NaHf2Al3C3Sb2 (P63/mmc) by DFT-r2SCAN -> Wulff-averaged surface energy 0.75 J/m^2, proportion of the equilibrium particle surface occupied by the dominant facet type 50 %, flatness of the equilibrium crystal habit 1.99, Wulff shape elongation 1, 5 nm particle formation energy -0.273 eV atom⁻¹